Simulation summary

- N₄NbO₄Ta₃ in P1: r²SCAN mean electronic dielectric constant ε∞ 8.271, polarization-averaged long-wavelength refractive index 2.876
- Mg2Y3Lu in P4/mmm: MACE-MPA-0 (machine-learned potential) cell volume per atom 28.9 Å3/atom
- Mo₂Nb₄Ta₃ in P3̄m1: GGA-PBEsol minimum optical phonon frequency ω_min at the Γ point (imaginary modes negative) 84.50 cm-1, phonon-limited basal-plane resistivity at 300 K 15.19 μΩ·cm, e-ph resistivity at 300 K (I ∥ c) 16.52 μΩ·cm, e-ph coupling constant 0.705, average distance an electron travels between collisions at 300 K 4.486 nm
- CaOS₃Sr₃ in Amm2: r²SCAN mean electronic dielectric constant ε∞ 4.135, polarization-averaged long-wavelength refractive index 2.034
- MoO₄W in R3m: r²SCAN electron band mass 0.63 m_0
- Br₆HfIn₂ in C2/m: r²SCAN average nearest-neighbor distance at the 5-coordinate In site 3.371 Å
- Au₂CTi₂ in R3̄m: HSE12s+SOC density of states N(E) averaged over approximately EF ± 0.2 eV 0.320 states/eV per atom
- Al₃GaO₈Zn₂ in R3̄m: r²SCAN+D4 cell volume per atom 9.6 Å3/atom
- Cd₂S₃SeZn₂ in Amm2: GGA-PBEsol cell volume per atom 22.6 Å3/atom
- silver hexafluoroantimonate(V) in R3̄: SevenNet-l3i5 (machine-learned potential) c44 7.40 GPa, VRH Poisson's ratio 0.190, longitudinal sound speed in the polycrystalline material 1.624 km s⁻¹, vt (polycrystal) 1.005 km s⁻¹, Debye temperature (elastic) 125.5 K
- AuGeSb in P3m1: PET-OMat-S (machine-learned potential) (remark: doubtful: it relaxed to a cell whose proportions differ from the given one's by over 8%) cell volume per atom 22.7 Å3/atom
- BaCd₃Pt in I4mm: SevenNet-l3i5 (machine-learned potential) c44 18.54 GPa, VRH Poisson's ratio 0.356, longitudinal sound speed in the polycrystalline material 2.746 km s⁻¹, vt (polycrystal) 1.296 km s⁻¹, Debye temperature (elastic) 145.2 K
- MgTi₅ in P6̄m2, pressurized to 15 GPa: HSE minimum optical phonon frequency ω_min at the Γ point (imaginary modes negative) 54.63 cm-1
- dibarium diphosphate in C2/m, using the Sr₂P₂O₇ cell parameters: HSE06+BSE binding energy E_bind of the lowest momentum-direct exciton 0.923 eV, lowest dipole-allowed exciton energy 5.812 eV, n_BSE(589 nm) 1.792
- AuCs₃I₂ in I4/mmm, using the Rb₃AuI₂ cell parameters: HSE minimum optical phonon frequency ω_min at the Γ point (imaginary modes negative) 10.66 cm-1
- Cu₂LaNi in R3̄m: GGA-PBEsol density of states N(E) averaged over approximately EF ± 0.2 eV 0.845 states/eV per atom, Fermi-surface average of vF 2.942 10⁵ m/s, Hill-averaged shear modulus GH 21.14 GPa, polycrystalline Young's modulus (Hill) 58.96 GPa, c11 168.0 GPa, c12 77.68 GPa
- BaHfO₆Pb₂ in P4mm: GGA-PBEsol (remark: doubtful: two programs disagree under PBEsol) directionally averaged hole effective mass (harmonic mean) 1.052 m_0
- O₅PbTi₂ in C2: MACE-MPA-0 (machine-learned potential) cell volume per atom 12.8 Å3/atom
- Mo₂Ru₅W in Fmm2: HSE formation enthalpy -0.04 eV per atom
- LuMgZn in P6̄2m, using the MgLaZn cell parameters: r²SCAN+SOC density of states N(E) averaged over approximately EF ± 0.2 eV 0.740 states/eV per atom
- Cd₃Mg₂Te₅ in R3m: GGA-PBEsol (remark: without LO-TO splitting) highest optical phonon frequency at Γ 270 cm-1
- AgInMgTi in P4mm: PET-OMat-S (machine-learned potential) formation enthalpy -0.10 eV per atom
- lutetium hafnate in C2/m: r²SCAN+D3(BJ)-ATM cell volume per atom 15.5 Å3/atom
- Al₃GaW₈ in Immm: GGA-PBEsol cell volume per atom 15.3 Å3/atom